Computed values

formula; symmetry; system; theory; remark; result
intermetallic ZrPt6Sn; P4/mmm; -; HSE06 hybrid DFT; -; near-Fermi-level density of states (DOS, window half-width ≈ 0.4 eV) 0.223 states/eV per atom
intermetallic Sc2CoNiGa10; P4/mmm; neutral Ga-site vacancy (next to 7 Ga, 2 Ni and 2 Sc), 28-atom cell; HSE06 hybrid DFT; -; near-Fermi-level density of states (DOS, window half-width ≈ 0.4 eV) 0.262 states/eV per atom
K2Ni3Se4 (potassium nickel selenide); Fddd; -; HISS; -; calculated band gap 2.1 eV
BaN6; P21/m; (010) surface, 4.3 Å film; r2SCAN meta-GGA; -; surface energy per unit area 0.3 J m-2
intermetallic MgHf2Zr; P4mm; Ca on the Mg site, 1 in 9; TM; -; near-Fermi-level density of states (DOS, window half-width ≈ 0.4 eV) 0.949 states/eV per atom
intermetallic V3Ir(110) slab; Fm-3m; 4.2 Å film; GGA-PBEsol; -; near-Fermi-level density of states (DOS, window half-width ≈ 0.2 eV) 1.058 states/eV per atom
NbV5C4 (niobium vanadium carbide); P4/m; -; RPA@r2SCAN; -; heat of formation -0.3 eV/atom
intermetallic LiTaCoAl; F-43m; -; PET-OMat-S (machine-learned potential); -; frequency of the lowest Γ-point optical mode (negative values denote imaginary frequencies) 209.1 1/cm
MnCo5; Amm2; -; DFT-LDA; doubtful; magnetic moment 0.7 Bohr magnetons per atom
Mg2Cd3S4Se(100) slab; Imm2; 8.2 Å film; r2SCAN+rVV10; doubtful: it includes the strain energy of another functional's geometry; surface energy per unit area 0.6 J m-2
RuCo2CuAl4; P4/mmm; Au substituting for Co (site 1 of 2), 1 in 8; HSE06 hybrid DFT; -; substitution energy E_sub 0.2 eV
intermetallic Ag6Cu(11-20) slab; R-3m; 4.3 Å film; HSE06 hybrid DFT; -; work function 4.2 eV
TiSi4TaC6; P3m1; -; MS0; -; near-Fermi-level density of states (DOS, window half-width ≈ 0.4 eV) 0.172 states/eV per atom
CsK5H4F2; C2/m; -; GGA-PBEsol; -; static dielectric constant 8
V2ZnN (vanadium zinc nitride); R-3m; -; optB88-vdW; -; "near-Fermi-level density of states (DOS, window half-width ≈ 0.2 eV) 0.617 states/eV per atom; Fermi-surface average of vF 3.079 10⁵ m/s"
intermetallic SrPtZn; P4/nmm; -; vdW-DF-cx; -; near-Fermi-level density of states (DOS, window half-width ≈ 0.2 eV) 0.334 states/eV per atom
Hf2TaNbGe2 (hafnium tantalum niobium germanide); Immm; (001) facet, 22.0 Å film; rev-vdW-DF2; -; near-Fermi-level density of states (DOS, window half-width ≈ 0.2 eV) 0.585 states/eV per atom
TeO3; -; Cl substituting for O in a sheet, 1 in 24; SevenNet-0 (machine-learned potential); -; substitution energy E_sub 1.0 eV
intermetallic WPt8(001) slab; I4/mmm; 5.8 Å film; r2SCAN+SOC; doubtful: it includes the strain energy of another functional's geometry; surface energy per unit area 2.3 J m-2
PtNi2Cu3; P3m1; (11-20) surface, 5.2 Å film; GGA-PBEsol; -; work function 4.7 eV
intermetallic V8Cr(100) slab; I4/mmm; 8.8 Å film; GGA-PBEsol; -; surface energy per unit area 2.8 J m-2
Ca2VO3 (calcium vanadium oxide); Immm; neutral vanadium-site vacancy, 36-atom cell; DD-RSH-CAM; doubtful; calculated max. energy gap near EF 1.770 eV
V4AuCuC2 (vanadium gold copper carbide); P-6m2; Zn on the Cu site, 1 in 4; r2SCAN meta-GGA; -; substitution energy E_sub -0.6 eV
ScZr2As; Cmcm; Sb substituting for As, 1 in 6; r2SCAN+SOC; -; near-Fermi-level density of states (DOS, window half-width ≈ 0.4 eV) 0.814 states/eV per atom